With B2GP-PLYP-D3(BJ)//ωB97X-D3(BJ), we obtain for gaseous Mn(CO)3 (name: tricarbonylmanganese) (remark: not checked against measurements; spin-contaminated) an ionization energy without geometry relaxation of 6.84 eV and a vertical first electron affinity of 1.08 eV.

With LDA, we obtain for polar o-ZrO$_2$ with 3.12% of the cations replaced by Be and 1.56% of the O sites left vacant as compensation (one Zr$_{31}$BeO$_{63}$ quasi-random supercell as a single-domain (001) film, equibiaxial strain of +2%, Voigt axes set with 1 on the long axis and 3 on the polarization vector counted from the fluorite structure) (remark: not checked against measurements) a d$_{33}$,f along the film normal of -9.34 pm/V.

Calculations on the dissociation of adsorbed CHC into adsorbed C2 and H on CN-precovered Ru(0001) (3.9 CN per nm²) (slab cell with a surface area of 1.02 nm²) with rev-vdW-DF2 (remark: this method missed its lab check on clean surfaces' barriers) yield an activation energy (E$_a$) relative to the adsorbed reactant state of 1.42 eV, an E$_a$ of the reverse step, with the products adsorbed apart as the reference of 0.67 eV and a change in transition-state energy from the clean surface, with both energies relative to the gas of 0.67 eV.

Calculations on a H interstitial defect (H$_\text{i}$) in β-silicon nitride (spin state with total moment 1 μB for defect charge 0 and 0 μB for defect charge -1, metastable form of the defect at charge -1) with DD-r2SCAN + one-dimensional multiphonon theory with HSE06 coupling (remark: one charge is never the lowest (negative U); one vibration describes it poorly; other routes probably dominate; near or past the s-wave limit, so it only shows fast capture; depends on where the coupling is taken; such values missed their lab check badly, and real capture can be far faster) yield a direct multiphonon hole capture cross-section at 300 K, charge state -1 of 1.1e-16 cm².

With r2SCAN+rVV10, we obtain for polar o-Hf$_{0.5}$Zr$_{0.5}$O$_2$ with 6.25% of the cations replaced by Co and 3.12% of the O sites left vacant as compensation (0 GPa, Hf$_{15}$Zr$_{15}$Co$_2$O$_{62}$ quasirandom supercell, single configuration) a mean Born dynamical charge of Co of 2.30 e, a mean Born dynamical charge of Hf of 5.20 e, a mean Born dynamical charge of Zr of 5.31 e and a mean Born dynamical charge of O of -2.62 e.

With transition-state theory on CCSD(T)//PBE0-D3(BJ), we obtain for the gas-phase reaction Ge(OEt)4 + NH3 → Ge(NH2)(OEt)3 + EtOH (remark: not checked against measurements; the barrier from the reactants' complex may be much higher) a decadic logarithm of the rate per molecule (s⁻¹) at T = 200 °C with 100 Pa of the co-reactant of -7.0, a decadic logarithm of the rate per molecule (s⁻¹) at T = 300 °C with 100 Pa of the co-reactant of -5.4 and a decadic logarithm of the rate per molecule (s⁻¹) at T = 400 °C with 100 Pa of the co-reactant of -4.2.

Calculations on a Zn atom (bonded to 4 O; 3.52 Å from the defect) at interstitial H (charge -1; as H on metal; nearest metals In at 1.9 Å, In at 2.1 Å, Ga at 3.1 Å, Ga at 3.1 Å and Zn at 3.4 Å) in amorphous InGaZnO4 of low density (5.24 g/cm³) with LAK on r2SCAN geometries (remark: such values missed their lab check; a learned potential made the glass; usually not the lowest form at this charge) yield a C_Q(⁶⁷Zn) of 21.5 MHz.

With r2SCAN + T-matrix and Boltzmann transport, we obtain for Sc replacing C (Sc$_\text{C}$) in 4H-silicon carbide (space group P6$_3$mc) (4H, C(h) site, q = +1, Sc off-site in an interstitial-vacancy-like geometry, no phonon-carrier scattering, isotropic average) (remark: this method missed its lab check on dopants that give free carriers; the defect's scattering is probably a little low; rough, as it's largely extrapolated to long waves) a k$_L$ (300 K, defect conc. 1e21 cm⁻³) of 72.9 W m⁻¹ K⁻¹.